Simulation summary

| Crystal | Space group | Functional | Result |
|---|---|---|---|
| intermetallic Ca₂Cu₂Zn₃ | #12 | DFT-r2SCAN | ε2^inter(3 eV) 6.3; ε2^inter(5 eV) 4.1 |
| Sc2AuZn | P4/mmm | DFT-r2SCAN | ε2^inter(0.5 eV) 115; ε2^inter(0.75 eV) 52; ε2^inter(1 eV) 22; ε2^inter(1.25 eV) 14; ε2^inter(1.5 eV) 13; ε2^inter(2 eV) 11 |
| nickel iridium sulfide NiIr₅S₈ | #216 | DFT-r2SCAN | ε2^inter(3 eV) 17; ε2^inter(5 eV) 7.0 |
| LaMg4Cu | Pmma | DFT-r2SCAN | ε2^inter(3 eV) 7.2; ε2^inter(5 eV) 3.6 |
| intermetallic NiRhPt₂ | #139 | DFT-r2SCAN | ε2^inter(0.5 eV) 122; ε2^inter(0.75 eV) 91; ε2^inter(1 eV) 72; ε2^inter(1.25 eV) 58; ε2^inter(1.5 eV) 45; ε2^inter(2 eV) 31 |
| half-Heusler ZrNiSb | - | DFT-r2SCAN | ε2^inter(3 eV) 18; ε2^inter(5 eV) 13 |
| intermetallic Ti₂Nb₈Mo | #12 | DFT-r2SCAN | ε2^inter(3 eV) 18; ε2^inter(5 eV) 16 |
| TiTa3Al2C2 | P3m1 | DFT-r2SCAN | ε2^inter(0.5 eV) 46; ε2^inter(0.75 eV) 27; ε2^inter(1 eV) 23; ε2^inter(1.25 eV) 22; ε2^inter(1.5 eV) 22; ε2^inter(2 eV) 16 |
| intermetallic Ca₂Pt₂ZnSn₃ | #8 | DFT-r2SCAN | ε2^inter(0.5 eV) 41; ε2^inter(0.75 eV) 36; ε2^inter(1 eV) 27; ε2^inter(1.25 eV) 22; ε2^inter(1.5 eV) 20; ε2^inter(2 eV) 18 |
| intermetallic Sr₃Zn₂Ga₄ | #187 | DFT-r2SCAN | ε2^inter(0.5 eV) 45; ε2^inter(0.75 eV) 20; ε2^inter(1 eV) 21; ε2^inter(1.25 eV) 16; ε2^inter(1.5 eV) 16; ε2^inter(2 eV) 19 |
| intermetallic CaLaRh₄In₂ | #187 | DFT-r2SCAN | ε2^inter(0.5 eV) 81; ε2^inter(0.75 eV) 45; ε2^inter(1 eV) 44; ε2^inter(1.25 eV) 30; ε2^inter(1.5 eV) 24; ε2^inter(2 eV) 19 |
| intermetallic Ni₃Cu | #65 | DFT-r2SCAN | ε2^inter(0.5 eV) 60; ε2^inter(0.75 eV) 39; ε2^inter(1 eV) 33; ε2^inter(1.25 eV) 26; ε2^inter(1.5 eV) 21; ε2^inter(2 eV) 18 |
| intermetallic Mg₂FeCo₃ | #166 | DFT-r2SCAN | ε2^inter(3 eV) 8.9; ε2^inter(5 eV) 4.9 |
| Y2Rh5SnB2 | P4/mbm | DFT-r2SCAN | ε2^inter(0.5 eV) 51; ε2^inter(0.75 eV) 40; ε2^inter(1 eV) 30; ε2^inter(1.25 eV) 23; ε2^inter(1.5 eV) 18; ε2^inter(2 eV) 18 |
| ScFeCoB2 | I-4m2 | DFT-r2SCAN | ε2^inter(0.5 eV) 53; ε2^inter(0.75 eV) 40; ε2^inter(1 eV) 32; ε2^inter(1.25 eV) 34; ε2^inter(1.5 eV) 30; ε2^inter(2 eV) 22 |
| Y6MgZn | I4/mmm | DFT-r2SCAN | ε2^inter(3 eV) 11; ε2^inter(5 eV) 3.9 |